DFT (PBEsol) predicts that BaScZn<sub>4</sub> (Pmmm) has a lowest optical phonon at the zone centre (negative if imaginary) of 77.27 cm⁻¹. r2SCAN+D3(BJ)-ATM predicts that BaAlInSe<sub>2</sub>Te<sub>2</sub> (Ama2) has a volume of 33.7 Å³/atom. PBEsol+D3(BJ) gives MgCdTe<sub>2</sub> (Cm) a formation energy of -0.51 eV/atom. HSE06 hybrid DFT gives MgZr<sub>3</sub> (P-6m2) (remark: without LO-TO splitting) a highest zone-center phonon of 229 cm-1. r2SCAN meta-GGA gives Hf<sub>2</sub>ZrMoSe<sub>8</sub> (C2/m) (remark: not the ground state; doubtful: it includes the strain energy of another functional's geometry) a formation energy of -1.25 eV/atom. DFT (PBEsol) gives Cd<sub>2</sub>Zn<sub>4</sub>S<sub>2</sub>TeSe<sub>3</sub> (C2) a bulk modulus of 61 GPa. TM gives Mg3CuAl3Si2 (P-62m) a density of states within about 0.2 eV of the Fermi level of 0.305 states/eV per atom. HSE06 hybrid DFT predicts that HfZr<sub>2</sub>O<sub>3</sub> (P-62c) has a volume of 12.6 Å³/atom.